Calculated properties

According to DFT (r2SCAN), HgCdMg₂Se₄ (#6) (+0.5% (100) biaxial strain) has a longest distance from Hg to its first shell of neighbours of 3.192 Å and a strain normal to the (100) plane of -0.424 %.
According to r²SCAN+D3(BJ), HgSbP (#8) (+0.8% uniaxial deformation along [010]) has a longest distance from Hg to its first shell of neighbours of 3.724 Å and a mean transverse strain of -0.487 %.